Computed values

When C36H38 (space group P-1, no. 2) is calculated with r²SCAN+rVV10, the electrons per atom (filled shells, C 2p) is 3.1, the band centre from the valence band top (filled shells, C 2p) is -5.04 eV, the electrons per atom (filled shells, H 1s) is 0.7 and the band centre from the valence band top (filled shells, H 1s) is -5.27 eV.
We ran r²SCAN+U on Ca2FeRhO6 (space group P21/c, no. 14) and found that its nearest neighbours (Rh–O) is 1.93 Å, its nearest neighbours (Fe–O) is 1.97 Å and its nearest neighbours (Ca–O) is 2.32 Å.